First-principles data

We ran r2SCAN on MgHg2Zn3S6 in Cm, No. 8 and found that its average volume per atom is 22.0 A^3/atom.
When NaYIn2Br6 in R3, No. 146 is calculated with SevenNet-0 (machine-learned potential), the G_VRH is 4.31 GPa, the VRH-averaged elastic modulus E is 11.94 GPa, the C11 is 25.35 GPa, the C12 is 17.84 GPa, the C13 is 13.79 GPa and the C33 is 19.61 GPa.
We ran PET-OMAD-S (machine-learned potential) on Ti2TaAl5 in Pmmm and found that its formation enthalpy is -0.37 eV/atom.
We ran optB88-vdW on Li2ScO6Cl in R-3 and found that its average volume per atom is 9.3 A^3/atom.